r2SCAN+rVV10 predicts that silicon (100) surface, initially bare with p(2×2) buckled dimers, with 1.7 × 10¹⁴ Br atoms/cm² adsorbed (cell area 1.18 nm²) (remark: from a provisional projection) has a mean ICOHP of the intact back bonds to Si before the modification (surface Si bonded to 1 Br of the added atoms) of -5.59 eV and a mean ICOHP of the intact back bonds to Si after the modification (surface Si bonded to 1 Br of the added atoms) of -5.26 eV. r2SCAN+rVV10 gives a rearranged form of amorphous SiO2 with F, after adsorbing 0.7 HF per nm² (1.45 nm² cell) (remark: a rebuilt layer, which a real surface needn't reach; from a provisional projection; one patch of a glass that a learned potential made) a mean ICOHP of the intact back bonds to Si before the modification (surface O bonded to 1 H of the added atoms) of -9.07 eV and a mean ICOHP of the intact back bonds to Si after the modification (surface O bonded to 1 H of the added atoms) of -9.40 eV.